First-principles data

Q: What does transition-state theory on rev-vdW-DF2//r²SCAN+rVV10 (no better than guessing on published processes) give for the initial uptake of MoO2Cl2 after the inhibitor butanal (100 Pa; a full layer wherever it stays) on bare Mo(110) versus AlN(0001), with NH2 on three in four of the top Al atoms and NH3 on the rest (precursor at 10 Pa) (remark: this method missed its lab check on sticking probabilities; first steps on ideal surfaces, not a film's selectivity; the limits are for a further step that takes 1 s or no time; this approach missed its lab check on selectivity; uptake on AlN is rough; uptake on Mo(110) is rough)?
A: The lower limit of log10 of the uptake rate on Mo(110) over that on AlN (250 °C) is -9.6, the lower limit of log10 of the uptake rate on Mo(110) over that on AlN (400 °C) is -7.3, the lower limit of log10 of the uptake rate on Mo(110) over that on AlN (550 °C) is -7.4, the upper limit of log10 of the uptake rate on Mo(110) over that on AlN (250 °C) is -6.4, the upper limit of log10 of the uptake rate on Mo(110) over that on AlN (400 °C) is -4.8 and the upper limit of log10 of the uptake rate on Mo(110) over that on AlN (550 °C) is -3.7.